Calculated properties

crystal	symmetry	system	functional	remark	result
amorphous phase of In-Ga-Zn-O with 4:2:3 cation stoichiometry	-	H atom (neighbours In at 1.78 Å (which has 4 O), Zn at 1.82 Å (4 O); nearest O at 2.38 and 2.56 Å) at interstitial H (charge -1; as H on metal; nearest metals In at 1.8 Å, Zn at 1.8 Å, Ga at 2.8 Å, In at 2.9 Å and Zn at 3.0 Å)	LAK on r²SCAN geometries	such values missed their lab check, which had only other elements; a learned potential made the glass; usually not the lowest form at this charge	²H quadrupole coupling constant C_Q 0.064 MHz; η (EFG) 0.15
H/Si(100)-(2×1) (1 H per dimer atom) vs a-SiO$_{2}$ (OH density 4.1 nm⁻²)	-	initial uptake of Si3H8 with no inhibitor, precursor partial pressure 10 Pa	transition-state theory on optB88-vdW//r²SCAN+rVV10 (no better than guessing on published processes)	r2SCAN+rVV10 missed its lab check on sticking probabilities; first steps on ideal surfaces, not a film's selectivity; one patch of a glass that a learned potential made; the slab has a lower form; this approach missed its lab check on selectivity	log10(uptake rate on H-terminated Si / uptake rate on SiO$_{2}$) at 400 °C -5.6; log10(uptake rate on H-terminated Si / uptake rate on SiO$_{2}$) at 500 °C -4.7; log10(uptake rate on H-terminated Si / uptake rate on SiO$_{2}$) at 600 °C -4.3
diamond cubic Si	Fd-3m	Au on Si's site, charge 0, spin 1/2, about C1 symmetry, nucleus: Si with 3 Si at 2.33 to 2.36 Å and 1 Au at 2.44 Å, with the most spin	DD-PBE0 on HSE06 geometries	not the lowest state that a search found; the ground state is unsure; the isotropic part lacks core polarization	²⁹Si isotropic hf coupling (A$_{xx}$ + A$_{yy}$ + A$_{zz}$)/3 -82.4 MHz; axial spin-dipolar term b of the ²⁹Si A-tensor (A∥ = a$_{iso}$ + 2b) -23.5 MHz
H atom loss from gaseous PH$_{2}$(SiH$_{3}$) to form PH(SiH$_{3}$)	-	-	ωB97M-V//ωB97X-D3(BJ)	not checked against measurements	BDE(0 K) 3.48 eV
near-interfacial V_O defect containing 2 added F atoms, a-HfO$_{2}$ on a-InGa$_{3}$Zn$_{2}$O$_{8}$	-	0.7 Å into the a-InGa$_{3}$Zn$_{2}$O$_{8}$ from interface 1	HSE06	one site in one model; shallow levels aren't counted	charge state stable throughout the band gap of amorphous InGa$_{3}$Zn$_{2}$O$_{8}$ 0.00 e
Cu adatom on Cu(110), ε$_{biax}$ = +1.5%	-	-	transition-state theory on PBEsol with r²SCAN+rVV10's prefactor	not checked against measurements	per-path rate constant for hopping in the lowest-barrier direction at 25 °C 1.6e+07 s⁻¹; per-path rate constant for hopping in the lowest-barrier direction at 100 °C 1.8e+08 s⁻¹; per-path rate constant for hopping in the lowest-barrier direction at 250 °C 2.7e+09 s⁻¹; per-path rate constant for hopping in the lowest-barrier direction at 400 °C 1.2e+10 s⁻¹
gas-phase dissociative ionization e⁻ + CrO2Me2 → Cr(O)Me2 + O⁺ + 2 e⁻	-	-	PBE0-D3(BJ)//ωB97X-D3(BJ)	not checked against measurements; the double hybrid and the other functionals disagree	thermochemical reaction threshold ΔE(0 K) 18.49 eV
a-InGaZnO$_{4}$ obtained at a quenching rate of 3 K ps⁻¹	-	O atom (bonded to 1 In, 1 Ga and 1 Zn; 3.92 Å from the defect) at interstitial H (charge -1; as a hydroxyl; nearest metals In at 2.5 Å, Zn at 2.6 Å, In at 2.6 Å, Ga at 2.8 Å and Zn at 2.8 Å)	r2SCAN	not checked against measurements; a learned potential made the glass; it may ionize in a larger cell; metals trap two of the electrons, and in HSE06 such forms are almost never as stable as charge +1; without the cell's charged background, about 0.2 eV higher per unit of positive charge; with the core hole its sign may differ	O 1s binding energy shift in the initial-state approximation, relative to the O mean in the pristine film -0.04 eV; initial-state O 1s core-level shift (CLS) from the same atom's binding energy in the pristine structure 0.32 eV
dissociative ionization of gas-phase HCHO by electron impact to give HCO⁺ + H + 2e⁻	-	-	B2GP-PLYP-D3(BJ)//ωB97X-D3(BJ)	not checked against measurements	thermochemical reaction threshold ΔE(0 K) 11.81 eV
Si dangling bond back-bonded to three O atoms near the interface of SiO$_{2}$ on Si$_{0.75}$Ge$_{0.25}$(001) strained to Si	-	3.6 Å into the amorphous SiO2 from interface 2, total charge 0, reaction: Si-F + H2O → Si-OH + HF	r²SCAN + harmonic transition-state theory	one path at one site in one model; only H's modes are counted; no tunnelling; not checked against measurements	forward kinetic isotope effect, k$_{H}$/k$_{D}$, at 125 °C 3.8; forward kinetic isotope effect, k$_{H}$/k$_{D}$, at 400 °C 2.4
gaseous RuF2(OH)	-	name: difluoro(hydroxo)ruthenium	B2GP-PLYP-D3(BJ)//ωB97X-D3(BJ)	-	ΔE$_{elec}$ (doublet − quartet) 0.28 eV
ScAl7N8	Cm	H on N's site, an ordered alloy, on the 4b site with 3 Al + 1 Sc neighbours at a mean 1.91 Å	r2SCAN	-	QTAIM charge of the H atom with the defect in the +2 charge state -0.84 e; QTAIM charge of the H atom with the defect in the +1 charge state -0.89 e; QTAIM charge of the H atom with the defect in the 0 charge state -0.90 e; QTAIM charge of the H atom with the defect in the -1 charge state -0.99 e; QTAIM charge of the H atom with the defect in the -2 charge state -0.91 e
SiHCH$_{3}$/CoSi$_{2}$(110) with mixed Co/Si termination	-	-	r²SCAN+rVV10//rev-vdW-DF2	the same calculation in rev-vdW-DF2 missed its lab check	ΔE$_{f}$ (vs. CH$_{4}$(g), SiH$_{4}$(g), H$_{2}$(g)) -0.83 eV
Si0.5Ge0.5(100)-(2×1), with one H on each dimer atom	-	reaction Si-H* + Hf(NMe2)4 → Si-Hf(NMe2)3* + HNMe2 (ligand exchange on a hydrogen-ended surface), 1.22 nm² cell	RPBE//r²SCAN+rVV10	not checked against measurements; a lower path may exist; one random arrangement of the alloy	activation barrier relative to the adsorbed state 0.53 eV; apparent activation energy (TS relative to the separated reactants) 1.06 eV; reverse reaction barrier relative to the adsorbed product state -0.15 eV; overall barrier height, largest energy difference between any state and a later, higher one, counting desorption 1.21 eV
amorphous phase of In-Ga-Zn-O with 3:1:2 cation stoichiometry	-	H atom (of a hydroxyl; nearest O at 0.978 and 1.82 Å; its O has Zn at 2.00 Å (which has 4 O), In at 2.10 Å (5 O), Zn at 2.47 Å (4 O)) at interstitial H (charge -1; as a hydroxyl; nearest metals In at 2.4 Å, In at 2.5 Å, Ga at 2.6 Å, Zn at 2.7 Å and Zn at 2.8 Å)	LAK on r²SCAN geometries	such values missed their lab check, which had only other elements; a learned potential made the glass; metals trap two of the electrons, and in HSE06 such forms are almost never as stable as charge +1	²H quadrupole coupling constant C_Q 0.247 MHz; η (EFG) 0.14
amorphous phase of In-Ga-Zn-O with 2:1:2 cation stoichiometry	-	O atom (neighbours Ga at 2.01 Å (which has 6 O), In at 2.17 Å (6 O), Zn at 2.22 Å (5 O), In at 2.26 Å (5 O)), non-defective cell, melt-quench realization 4, spectrum broadened by 1 eV, photon energies calibrated using the experimental ZnO peak	r²SCAN with half a core hole	such values missed their lab check; a learned potential made the glass	onset energy of the oxygen K-edge NEXAFS spectrum at the 0.25 Mb level 531.24 eV; intensity-weighted mean energy of the O K-edge absorption (528–548 eV) 538.42 eV; oxygen K-edge absorption peak energy (1st of 3 peaks) 534.8 eV; O K-edge XAS peak position (peak 2 of 3) 539.4 eV; O K-edge XAS peak energy E$_{peak}$ (3rd of 3) 545.7 eV